r²SCAN run on diamond (C), complex of substitutional S and substitutional B finished: binding energy E_b (energy cost of separating the pair) for (B_C-S_C)^{•} formed from B_C′ + S_C^{••} = 2.96 eV, binding energy E_b (energy cost of separating the pair) for (B_C-S_C)^{×} formed from B_C′ + S_C^{•} = 1.66 eV, binding energy E_b (energy cost of separating the pair) for (B_C-S_C)′ formed from B_C′ + S_C^{×} = 0.68 eV
HSE run on HgGa4P4Se(11-20) surface (R3m), outermost layer HgGa4P4Se, subsurface HgGa4P4Se, from the bulk band edges finished: conduction band minimum below the vacuum level = 3.77 eV
r²SCAN run on LaZn2GaAl(011) surface (Imm2), outermost layer Zn, subsurface Zn and Ga and, on the other side, outermost layer La, subsurface Al finished: surface energy averaged over both terminations = 1.33 J m-2, average tensile surface stress (τ_11 + τ_22)/2 = 0.6 N/m
r²SCAN run on Ba2Mo3As3 (P-6m2), (As_Mo + Mo_As) defect complex, charge: 0 finished: antisite pair formation energy (nearby sites) = 5.88 eV
r²SCAN run on C-type Y2O3, complex of an O-site vacancy and F substituting for O finished: lowest obtained energy ΔE_min at 3.93 Å defect spacing and charge +3, measured from the closest-pair configuration = 0.05 eV, lowest obtained energy ΔE_min at 4.24 Å defect spacing and charge +3, measured from the closest-pair configuration = 0.32 eV, lowest obtained energy ΔE_min at 4.55 Å defect spacing and charge +3, measured from the closest-pair configuration = 0.31 eV, lowest obtained energy ΔE_min at 4.57 Å defect spacing and charge +3, measured from the closest-pair configuration = 0.41 eV, lowest obtained energy ΔE_min at 4.67 Å defect spacing and charge +3, measured from the closest-pair configuration = -0.08 eV, lowest obtained energy ΔE_min at 4.87 Å defect spacing and charge +3, measured from the closest-pair configuration = -0.16 eV
r2SCAN+U run on Sr6YFe(BO3)6 (R-3), neutral O-site vacancy, Wyckoff site 18f, x = 0.05, y = 0.16, z = 0.39, O-rich chemical potential finished: ΔE_f = 4.59 eV
r²SCAN run on IrGa2 (Cmcm), neutral Ga-site vacancy, Wyckoff site 8f, x = 0, y = 0.44, z = 0.61, Ga-rich chemical potential finished: ΔE_f = 0.91 eV
PBE0 run on monoclinic HfO2 (P2_1/c), complex of a Hf-site vacancy and S substituting for O (remark: the host may rearrange around S_O–v_Hf(+4); S_O–v_Hf(0) can rearrange into a lower defect; S_O–v_Hf can rearrange into a lower defect) finished: trap level E_t − E_v (+4/0) = 2.51 eV
HSE run on PdSeO3 (C2/m), C on O's site, site 4i at 0.11 0 0.87 finished: trap level E_t − E_v (+1/0) = 0.03 eV, donor ionization energy (+1/0) = 2.16 eV, acceptor ionization energy (0/−1) = 1.75 eV, trap depth E_c − E_t (0/−1) = 0.44 eV
r2SCAN+rVV10 with HSE06 band edges run on C4H12CaO10 (P-1), N substituting for O, Wyckoff site 2i, x = 0.18, y = 0.52, z = 0.41 (remark: further charges may be stable) finished: trap level E_t − E_v (+1/−1) = 2.43 eV, trap depth E_c − E_t (+1/−1) = 3.71 eV
HSE run on alpha-SnO (P4/nmm), complex of an O-site vacancy and Na substituting for Sn finished: binding energy E_b (energy cost of separating the pair) for E_F at the VBM = 0.60 eV, binding energy E_b (energy cost of separating the pair) for E_F at midgap = 0.54 eV, binding energy E_b (energy cost of separating the pair) for E_F at the CBM = -0.08 eV, binding energy E_b (energy cost of separating the pair) for neutral pair from neutral constituents = 0.54 eV
r2SCAN with HSE06 band edges run on Zn3BeS4 (I-42m), interstitial H atom finished: trap level E_t − E_v (+1/−1) = 2.14 eV, trap depth E_c − E_t (+1/−1) = 1.86 eV